Simulation summary

monoclinic gallium oxide, complex of a zinc-for-gallium substitution and an interstitial hydrogen atom, charge +1, spin 1/2, on the Ga site with 4 O at a mean 1.84 Å, about C1 symmetry, nucleus: Ga with 4 O at 1.82 to 1.87 Å, 3.25 Å from the atom with the most spin by r2SCAN on HSE06 geometries => ⁶⁹Ga quadrupolar coupling constant CQ 19.5 MHz, Voronoi spin population of the atom -0.003 electrons
wurtzite GaN [P63mc], Li on Ga's site next to Sc on Ga's site, charge -1, spin 1/2, about C1 symmetry, nucleus: Ga with 4 N at 1.93 to 1.95 Å, 1.94 Å from the atom with the most spin, the higher in isotropic coupling's size of 2 such by r2SCAN on HSE06 geometries => ⁶⁹Ga quadrupolar coupling constant CQ 12.3 MHz, Voronoi spin population of the atom -0.007 electrons